Calculated properties

compound; symmetry; system; functional; result
MnCoNi2; Pmmm; -; PBEsol; longest center-to-vertex distance in the Ni coordination polyhedron 2.525 Å
orthorhombic nickel(II) chromate; Cmcm, #63; under uniaxial strain of +1% in the [100] direction; r2SCAN; "longest center-to-vertex distance in the Ni coordination polyhedron 2.038 Å; ⟨ε_⊥⟩ -0.405 %"
orthorhombic NiGe; Pnma; +0.8% biaxial strain in the (001) plane; PBE; "longest center-to-vertex distance in the Ni coordination polyhedron 2.814 Å; strain perpendicular to the (001) plane -0.853 %"
orthorhombic nickel monosilicide; Pmmn, #59; -; PBE; longest center-to-vertex distance in the Ni coordination polyhedron 2.682 Å
orthorhombic hafnium cobalt nickel silicide Hf₂CoNi₃Si₄; C222, #21; -; PBE; longest center-to-vertex distance in the Ni coordination polyhedron 2.269 Å
monoclinic intermetallic NiAl₄; C2/m, #12; under 5 GPa pressure; LDA; "longest center-to-vertex distance in the Ni coordination polyhedron 2.721 Å; dilatation ΔV/V -4.950 %"
monoclinic intermetallic Ni₃Ag₃Sn₂; Pm, #6; under uniaxial strain of -1.6% in the [100] direction; PBEsol; "longest center-to-vertex distance in the Ni coordination polyhedron 2.940 Å; ⟨ε_⊥⟩ 0.564 %"
orthorhombic cobalt nickel silicide CoNi₃Si₈; Pmmm, #47; -; r2SCAN; longest center-to-vertex distance in the Ni coordination polyhedron 2.336 Å
orthorhombic intermetallic Ni₂AuSn; Cmcm, #63; -; PBEsol; longest center-to-vertex distance in the Ni coordination polyhedron 2.804 Å
orthorhombic iron nickel boride FeNiB₂; Amm2, #38; under uniaxial strain of +2% in the [010] direction; PBEsol; "longest center-to-vertex distance in the Ni coordination polyhedron 2.141 Å; ⟨ε_⊥⟩ -0.591 %"
MgNiZn; Imma; at 9 GPa; PBEsol; "longest center-to-vertex distance in the Ni coordination polyhedron 2.835 Å; dilatation ΔV/V -6.857 %"
orthorhombic intermetallic TaMoCo₄Ni₂; Amm2, #38; biaxial ε_∥ = +1.6%, (010) plane; LDA; "longest center-to-vertex distance in the Ni coordination polyhedron 2.636 Å; strain perpendicular to the (010) plane -1.190 %"
orthorhombic intermetallic YHfCoNi; Pmc2₁, #26; -; PBE; longest center-to-vertex distance in the Ni coordination polyhedron 2.801 Å
orthorhombic titanium nickel germanide TiNiGe; Pnma, #62; biaxial ε_∥ = +1.2%, (010) plane; PBEsol; "longest center-to-vertex distance in the Ni coordination polyhedron 3.007 Å; strain perpendicular to the (010) plane -1.212 %"
monoclinic intermetallic CoNi₂Cu; P2/m, #10; biaxial ε_∥ = -3.6%, (010) plane; PBEsol; longest center-to-vertex distance in the Ni coordination polyhedron 2.519 Å
monoclinic intermetallic CoPtPdNi; Pm, #6; biaxial ε_∥ = +0.5%, (001) plane; PBEsol; "longest center-to-vertex distance in the Ni coordination polyhedron 2.758 Å; strain perpendicular to the (001) plane -0.603 %"
monoclinic intermetallic RhCo₄Ni; Cm, #8; biaxial ε_∥ = +3%, (001) plane; PBE; "longest center-to-vertex distance in the Ni coordination polyhedron 2.691 Å; strain perpendicular to the (001) plane -2.989 %"
CrB-type ZrNi; -; biaxial ε_∥ = -1.6%, (001) plane; r2SCAN; "longest center-to-vertex distance in the Ni coordination polyhedron 2.739 Å; strain perpendicular to the (001) plane 1.851 %"
monoclinic IrNi₇Ge₂Si₆; Pm, #6; biaxial ε_∥ = +1%, (001) plane; PBE; "longest center-to-vertex distance in the Ni coordination polyhedron 2.873 Å; strain perpendicular to the (001) plane -0.984 %"
orthorhombic manganese nickel fluoride MnNiF₄; Cmmm, #65; under uniaxial strain of -1.6% in the [100] direction; PBEsol; "longest center-to-vertex distance in the Ni coordination polyhedron 2.031 Å; ⟨ε_⊥⟩ 0.324 %"
orthorhombic intermetallic Ag₃Cu₂NiSn₂; Pmm2, #25; biaxial ε_∥ = -1.5%, (010) plane; PBEsol; "longest center-to-vertex distance in the Ni coordination polyhedron 2.889 Å; strain perpendicular to the (010) plane 1.878 %"
orthorhombic lanthanum nickel oxide La₂NiO₄; Fmmm, #69; biaxial ε_∥ = -2.4%, (110) plane; PBEsol; "longest center-to-vertex distance in the Ni coordination polyhedron 1.918 Å; strain perpendicular to the (110) plane 2.897 %"
orthorhombic strontium nickel oxide Sr₃Ni₂O₅; Immm, #71; biaxial ε_∥ = +2.4%, (100) plane; PBE; "longest center-to-vertex distance in the Ni coordination polyhedron 1.972 Å; strain perpendicular to the (100) plane -1.437 %"
monoclinic titanium platinum nickel silicide TiPtNi₂Si₄; Pm, #6; under uniaxial strain of +1.5% in the [001] direction; PBEsol; "longest center-to-vertex distance in the Ni coordination polyhedron 2.448 Å; ⟨ε_⊥⟩ -0.691 %"
Ag3CuNi2Sn2; Pm; +2% biaxial strain in the (001) plane; PBEsol; "longest center-to-vertex distance in the Ni coordination polyhedron 3.078 Å; strain perpendicular to the (001) plane -2.594 %"
monoclinic platinum nickel silicide PtNi₃Si₄; Pm, #6; biaxial ε_∥ = -0.8%, (001) plane; PBEsol; "longest center-to-vertex distance in the Ni coordination polyhedron 2.831 Å; strain perpendicular to the (001) plane 0.845 %"
orthorhombic intermetallic CoNi₇Al₈; Pmmm, #47; biaxial ε_∥ = -1%, (001) plane; PBE; "longest center-to-vertex distance in the Ni coordination polyhedron 2.505 Å; strain perpendicular to the (001) plane 1.439 %"
monoclinic intermetallic Co₃Pd₂Ni₃; Pm, #6; biaxial ε_∥ = -1%, (001) plane; PBE; "longest center-to-vertex distance in the Ni coordination polyhedron 2.655 Å; strain perpendicular to the (001) plane 0.761 %"
monoclinic intermetallic Ni₂Cu₅; C2/m, #12; biaxial ε_∥ = -1%, (001) plane; PBE; "longest center-to-vertex distance in the Ni coordination polyhedron 2.571 Å; strain perpendicular to the (001) plane 1.093 %"